DFT results

compound & symmetry & system & method & remark & defect formation enthalpy ΔHf [eV] \\
\hline
Li5NBr2 & Immm & neutral Br_N center, 40-atom simulation cell, with respect to the elemental phases & r2SCAN+D3(BJ)-ATM & - & 2.44 \\
In5Ga3Se8 & Pm & neutral V_Se center (site 8 of 8), 32-atom simulation cell, with respect to the elemental phases & SevenNet-0+D3(BJ) (machine-learned potential) & - & 2.00 \\
Ru3CoNi2Al6 & I4/mmm & neutral V_Ni center, 24-atom simulation cell, with respect to the elemental phases & MACE-MPA-0 (machine-learned potential) & - & 1.61 \\
CuAu2Te4 & C2/m & neutral V_Cu center, 28-atom simulation cell, with respect to the elemental phases & r2SCAN & doubtful: it includes the strain energy of another functional's geometry & -0.52 \\
WMoRuNi & Pmmm & neutral Ni-on-W antisite, 32-atom cell, from the pure elements & HSE06 & doubtful: it includes the strain energy of another functional's geometry & 0.85 \\
Y2CS & R-3m & neutral S_i center, 28-atom simulation cell, with respect to the elemental phases & optB88-vdW & doubtful: it includes the strain energy of another functional's geometry & 1.27 \\
VW3CN3 & P3m1 & neutral N_i center, 32-atom simulation cell, with respect to the elemental phases & r2SCAN & - & 3.44 \\
Nb14MoIn & P4/mmm & neutral H interstitial, 32-atom cell, from the pure elements & r2SCAN & - & -0.46 \\